DFT results

Pd on Pt(111) at 150 °C was studied in our DFT code (PBE), where its d-band centre equals -1.88 eV, its lowest exchange energy with the second layer equals -0.05 eV, its CO adsorption energy equals -1.80 eV and its M-CO stretch of atop CO equals 464 cm⁻¹.
Os(0001)-supported Au₃Pd with an interlayer of Re (200 °C) was studied in VASP (RPBE), where its d-band centre equals -3.77 eV, its lowest exchange energy with the second layer equals 1.94 eV, its CO adsorption energy equals -0.761 eV, its M-CO stretch of atop CO equals 382 cm⁻¹ and its CO coverage equals 0.00 ML.
Pt/Ir(111) was studied in our DFT code (PBE), where its d-band centre equals -2.69 eV, its lowest exchange energy with the second layer equals 0.48 eV, its height of OH above the scaling line equals 0.11 eV and its overpotential of oxygen reduction equals 0.660 V.
Within our DFT code (PBE), Pd₃Rh/Ir(111) (ε = +2%) is found to have a d-band centre of -2.26 eV, a lowest exchange energy with the second layer of 0.10 eV, a height of OH above the scaling line of -0.20 eV, an overpotential of oxygen reduction of 1.31 V and an overpotential of hydrogen evolution of 0.28 V.
the Pd/Rh(111) slab with an applied strain of −1.3% was studied in VASP (RPBE), where its d-band centre equals -2.01 eV, its lowest exchange energy with the second layer equals 0.41 eV, its height of OH above the scaling line equals 0.06 eV and its overpotential of oxygen reduction equals 0.653 V.
the Pt/Rh/Ir(111) slab with an applied strain of +1.5% was studied in VASP (RPBE), where its d-band centre equals -2.21 eV, its lowest exchange energy with the second layer equals 0.41 eV, its height of OH above the scaling line equals 0.14 eV and its overpotential of oxygen reduction equals 0.524 V.
Ir3Ag/Ir(111) was studied in our DFT code (PBE), where its d-band centre equals -2.11 eV, its lowest exchange energy with the second layer equals 0.83 eV, its overpotential of oxygen reduction equals 1.25 V and its overpotential of hydrogen evolution equals 0.42 V.
Ag₃Pd-covered Ag(111) subjected to −1% strain at T = 170 °C was studied in VASP (RPBE), where its d-band centre equals -3.70 eV, its lowest exchange energy with the second layer equals -0.27 eV, its CO adsorption energy equals -0.908 eV, its M-CO stretch of atop CO equals 406 cm⁻¹ and its CO coverage equals 0.009 ML.
Within RPBE, Rh/Ir(111) at +2% strain, 200 °C is found to have a d-band centre of -1.70 eV, a lowest exchange energy with the second layer of 0.14 eV and a CO adsorption energy of -1.64 eV.
Within our DFT code (PBE), the Pt-on-Ru(0001) slab (strain +1.5%, temperature 220 °C) is found to have a d-band centre of -2.61 eV, a lowest exchange energy with the second layer of 0.74 eV, a CO adsorption energy of -1.41 eV, a M-CO stretch of atop CO of 482 cm⁻¹ and a C-O stretch of atop CO of 2069 cm⁻¹.
Within VASP (RPBE), Cu3Rh/Ir(111) is found to have a d-band centre of -2.08 eV, a lowest exchange energy with the second layer of 0.23 eV, an overpotential of oxygen reduction of 1.47 V and an overpotential of hydrogen evolution of 0.19 V.
Ir(111) at +2% strain, 200 °C was studied in VASP (RPBE), where its d-band centre equals -2.03 eV, its lowest exchange energy with the second layer equals 0.00 eV, its CO adsorption energy equals -1.66 eV, its M-CO stretch of atop CO equals 511 cm⁻¹ and its C-O stretch of atop CO equals 2055 cm⁻¹.